First-principles data

Formula  Space group  Case  Theory  Cell volume per atom [Å3/atom]
InBiSe2  R-3m, no. 166  -  PET-OMAD-S+D3(BJ) (machine-learned potential)  26.0
HfFeZn2Ag2  P-4m2  2 + 2 superlattice  DFT-PBEsol  15.7
NaAgCdSe2  P3m1  -  WC  23.5
MgSiAsP  P-4, no. 81  SL with (m, n) = (2, 2)  SCAN+rVV10  21.8